Calculated properties

Compound; Space group; Case; Method; Density of states within about 0.4 eV of the Fermi level [states/eV per atom]
Ca4GeP; P4/mmm; Sc-on-Ca substitution (ScCa), substituted fraction x = 1/16; r2SCAN; 0.411